Calculated properties

anatase-type tin(IV) oxide | RPA@r2SCAN | ΔEf -1.84 eV per atom [experiment: SnO2 (tetragonal, P42/mnm): formation enthalpy = -581 kJ/mol (293 K)]
CsClF (space group I4/mmm) | DFT-PBEsol | ΔEf -1.89 eV per atom